r²SCAN gives Hf segregated at the Σ3 (112)[11̄0] symmetric tilt grain boundary in fcc Cu (on the most open Cu site of the GB, 1 solute/0.63 nm²) (remark: this method missed its lab check) a segregation energy relative to a substitutional site in bulk Cu (negative = favorable segregation) of -0.41 eV.